First-principles data

* Cs$_2$LiVI$_6$ (P$\bar{3}$m1): GGA-PBEsol formation energy -1.3 eV/atom
* Sc$_6$In$_2$ON (P4/mmm): r²SCAN formation energy -1.5 eV/atom
* CoPt$_3$ (Cmmm): r²SCAN formation energy -0.1 eV/atom
* YInSe$_3$ (R3m): PET-OMAD-S+D3(BJ) (machine-learned potential) formation energy -1.1 eV/atom
* Pt$_7$Ag (Fm$\bar{3}$m): r2SCAN+rVV10 formation energy 0.0 eV/atom
* Co$_2$Pt$_3$Cu$_2$ (R3m): rMS-RPBEl (remark: doubtful: it includes the strain energy of another functional's geometry) formation energy 0.0 eV/atom
* Mn$_2$CuCoSe$_4$ (P$\bar{4}$2m): GGA-PBEsol (remark: doubtful) formation energy -0.2 eV/atom
* C$_3$I$_3$N$_3$ (R$\bar{3}$c): SevenNet-0+D3(BJ) (machine-learned potential) formation energy 0.1 eV/atom [experiment: C3I3N3 (R3m): formation enthalpy 0.5536 eV/atom (298 K)]